First-principles data

r²SCAN run on La2SnGe2 [P4/mbm, tetragonal] finished: elastic modulus c11 = 74.8 GPa, elastic modulus c12 = 63.0 GPa, elastic modulus c13 = 47.8 GPa, elastic modulus c33 = 126 GPa, elastic modulus c44 = 33.7 GPa, elastic modulus c66 = 21.8 GPa
r2SCAN+U run on Mn3O4F2 [P21/c] finished: elastic modulus c46 = -22.7 GPa
r²SCAN run on VCr2Si6 [C222, orthorhombic] finished: elastic modulus c11 = 417 GPa, elastic modulus c12 = 63.3 GPa, elastic modulus c13 = 101 GPa, elastic modulus c22 = 433 GPa, elastic modulus c23 = 96.6 GPa, elastic modulus c33 = 460 GPa
r2SCAN+rVV10 run on C16H16O3 [P-1, triclinic] finished: elastic modulus c11 = 16.2 GPa, elastic modulus c12 = 7.2 GPa, elastic modulus c13 = 6.2 GPa, elastic modulus c22 = 23.4 GPa, elastic modulus c23 = 9.3 GPa, elastic modulus c33 = 22.3 GPa
r²SCAN run on Zr2Ni3 [Fdd2, orthorhombic] finished: elastic modulus c11 = 189 GPa, elastic modulus c12 = 155 GPa, elastic modulus c13 = 140 GPa, elastic modulus c22 = 214 GPa, elastic modulus c23 = 132 GPa, elastic modulus c33 = 172 GPa
r²SCAN run on LaYCr2C3 [Cm, monoclinic] finished: elastic modulus c11 = 222 GPa, elastic modulus c12 = 87.7 GPa, elastic modulus c13 = 92.2 GPa, elastic modulus c22 = 196 GPa, elastic modulus c23 = 93.2 GPa, elastic modulus c33 = 232 GPa
r²SCAN run on Sr2Pd4SnSi3 [P-4m2, tetragonal] finished: elastic modulus c11 = 150 GPa, elastic modulus c12 = 55.2 GPa, elastic modulus c13 = 86.2 GPa, elastic modulus c33 = 138 GPa, elastic modulus c44 = 46.6 GPa, elastic modulus c66 = 32.1 GPa
r²SCAN run on CaO3 [Aea2, orthorhombic] finished: elastic modulus c44 = 26.5 GPa, elastic modulus c55 = 37.4 GPa, elastic modulus c66 = 46.9 GPa
r²SCAN run on MgPtSn2 [Cmcm, orthorhombic] finished: elastic modulus c44 = 18.1 GPa, elastic modulus c55 = 27.6 GPa, elastic modulus c66 = 2.4 GPa
r2SCAN+rVV10 run on C20H10Cl2N2O2 [P-1] finished: elastic modulus c11 = 23.0 GPa, elastic modulus c12 = 21.9 GPa, elastic modulus c13 = 4.6 GPa, elastic modulus c22 = 47.5 GPa, elastic modulus c23 = 8.8 GPa, elastic modulus c33 = 64.6 GPa
r²SCAN run on Ag2PbP2O7 [P-1, triclinic] finished: elastic modulus c24 = 8.4 GPa, elastic modulus c25 = -6.2 GPa, elastic modulus c26 = -9.0 GPa, elastic modulus c34 = 8.9 GPa, elastic modulus c35 = 1.3 GPa, elastic modulus c36 = 8.5 GPa
r2SCAN+rVV10 run on Ba3SnP3 [P21/c, monoclinic] finished: elastic modulus c11 = 60.4 GPa, elastic modulus c12 = 26.6 GPa, elastic modulus c13 = 31.3 GPa, elastic modulus c22 = 66.1 GPa, elastic modulus c23 = 24.5 GPa, elastic modulus c33 = 92.5 GPa
r²SCAN run on L12 NaPb3 finished: elastic modulus c11 = 43.9 GPa, elastic modulus c12 = 33.8 GPa, elastic modulus c44 = 12.4 GPa
r²SCAN run on Y6CSe2S3 [C2/m, monoclinic] finished: elastic modulus c44 = 93.4 GPa, elastic modulus c55 = 45.8 GPa, elastic modulus c66 = 45.4 GPa, elastic modulus c15 = 8.1 GPa, elastic modulus c25 = -10.0 GPa, elastic modulus c35 = -8.5 GPa
r2SCAN+rVV10 run on Mg4Se3S [Pmn21, orthorhombic] finished: elastic modulus c44 = 16.3 GPa, elastic modulus c55 = 16.4 GPa, elastic modulus c66 = 16.9 GPa
r2SCAN+rVV10 run on PtGeF6 [C2/m, monoclinic] finished: elastic modulus c46 = -16.4 GPa